{"compound": "LiCaBi", "space_group": "P-62m", "method": "r²SCAN+rVV10", "formation energy ΔEcp relative to the most competing phases [meV per atom]": 6}
{"compound": "La5Ni2Sn", "space_group": "I4/mcm", "method": "r2SCAN", "formation energy ΔEcp relative to the most competing phases [meV per atom]": 30, "Fermi-level density of states [per eV per atom]": 0.78}
{"compound": "K2MgSiS4", "space_group": "I-42m", "method": "HSEsol", "formation energy ΔEcp relative to the most competing phases [meV per atom]": 37}
{"compound": "CsLiMgI4", "space_group": "I222", "method": "r2SCAN", "formation energy ΔEcp relative to the most competing phases [meV per atom]": 8}
{"compound": "Y2Os2Al2B", "space_group": "I4/mmm", "method": "r2SCAN", "formation energy ΔEcp relative to the most competing phases [meV per atom]": 24}
{"compound": "MnRuO4", "space_group": "I41md", "method": "r2SCAN", "formation energy ΔEcp relative to the most competing phases [meV per atom]": 3}
{"compound": "TlAcSe2", "space_group": "R-3m", "method": "r²SCANh", "formation energy ΔEcp relative to the most competing phases [meV per atom]": 2}
{"compound": "MgV3O4", "space_group": "R3m", "method": "r²SCAN+U", "formation energy ΔEcp relative to the most competing phases [meV per atom]": 29}